Calculated properties

AuSr<sub>5</sub>Zn<sub>4</sub> in #123 by DFT (r2SCAN) => modulus of rigidity (G) 18.4 GPa, modulus of elasticity in tension 46.1 GPa, Poisson's ratio ν 0.25, D<sub>calc</sub> 5.15 g cm⁻³, bulk modulus (K) 30.9 GPa, universal anisotropy index A^U 0.06
Ba<sub>4</sub>Hf<sub>3</sub>S<sub>10</sub> in #139 by r²SCAN+rVV10 shifted to the HSE06 gap => refractive index n (λ → ∞) 2.61, optical permittivity ε<sub>opt</sub> 6.84, index of refraction at 589 nm 2.96, long-wavelength birefringence 0.013, optical birefringence at 589 nm 0.041, absorption threshold for vertical transitions at α = 1 μm⁻¹ 2.06 eV
Cl<sub>6</sub>Cs<sub>2</sub>K<sub>3</sub>Tl in #12 by r²SCAN+rVV10 => average volume per atom 34.1 Å³/atom
F<sub>6</sub>MgO<sub>2</sub>V<sub>2</sub> in #1 by r²SCAN+U shifted to the HSE06 gap => refractive index n (λ → ∞) 1.70, optical permittivity ε<sub>opt</sub> 2.90, index of refraction at 589 nm 1.76, long-wavelength birefringence 0.318, optical birefringence at 589 nm 0.390, Abbe number V<sub>d</sub> 14
B<sub>2</sub>Co<sub>3</sub>Nb<sub>2</sub> in #12 by DFT (r2SCAN) => net magnetic moment μ 0.00 μ_B/atom
BSe<sub>5</sub>Ta<sub>4</sub> in #12 by DFT (r2SCAN) => elastic modulus c<sub>46</sub> -7.5 GPa
CaIn<sub>4</sub>Y in #47 by DFT (r2SCAN) => width of the energy range where the principal components of Re ε differ in sign 0.00 eV, absorptive part ε<sub>2</sub> of the interband dielectric function averaged from 800 to 2500 nm 34
C14H15NO2 in Aea2 by r²SCAN+rVV10 => average volume per atom 8.8 Å³/atom